crystal & space group & case & functional & result \\
\hline
orthorhombic Nb$_5$Ru$_6$Pt & Immm & (001) surface plane, 12.7 Å film & DFT-r2SCAN & workfunction 4.57 eV \\
orthorhombic PdCu$_3$Ag$_5$ & Imm2 & - & EAM (force field) & V/N 15.3 Å3/atom \\
Ni$_2$AgSn & - & slab cut parallel to the (100) plane, about 9 Å thick ({0001} on the underlying hexagonal axes), with Sb for the outermost Sn & DFT-PBEsol & average nearest-neighbor distance ⟨d$_{NN}$⟩ 2.553 Å; height difference Δz between the highest and lowest atoms 7.268 Å; substituent–host nearest-neighbor distance in the film 2.592 Å \\
HfAu5Zn4 & P4/mmm & (110) surface, 4.4 Å film & DFT-r2SCAN & average nearest-neighbor distance ⟨d$_{NN}$⟩ 2.727 Å; z$_{max}$ − z$_{min}$ of the slab's atomic positions 2.584 Å; smallest interatomic separation 2.704 Å \\
Ta5Nb2N7 & P-6m2 & - & DFT-r2SCAN & unit-cell edge length a 2.941 Å; lattice constant c 20.18 Å \\
triclinic ordered Ga$_{0.75}$Al$_{0.25}$P$_{0.875}$Sb$_{0.125}$ & P1 & point defect Mg$_{\mathrm{Al}}$ (next to 2 P and 2 Sb), 1 in 4 & DFT-r2SCAN & substitutional energy 0.48 eV \\
La8Ge5Te & I-4 & Sn substituting for Ge (site 1 of 2), 1 in 10 & MACE-MPA-0 (machine-learned potential) & substitutional energy 0.22 eV \\
triclinic Cd$_5$Zn$_2$STe$_6$ & P1 & point defect S$_{\mathrm{Te}}^{0}$ (site 1 of 6), 28-atom cell, from the pure elements & MACE-MPA-0+D3(BJ) (machine-learned potential) & formation energy E$_f$ -0.66 eV \\
trigonal Y$_2$SSeH$_2$ & P$\bar{3}$m1 & (11$\bar{2}$0) surface plane, 3.8 Å film & optB88-vdW & calculated lowest direct bandgap 1.456 eV \\
WGe2 & I4/mmm & Ag substituting for Ge, 1 in 18 & DFT-HSE06 & substitutional energy 1.94 eV \\
V5Cu & C2/m & Ag substituting for Cu, 1 in 4 & DFT-PBEsol & D(E) averaged from about 0.4 eV below to about 0.4 eV above E$_F$ 1.148 states/eV per atom \\
CuAl$_2$O$_4$ spinel & - & point defect S$_{\mathrm{O}}$, 1 in 16 & DFT-PBEsol & unit-cell edge length a 8.177 Å; mean dopant-site bond length (CN = 4) 2.281 Å; change in average atomic volume 3.539 % \\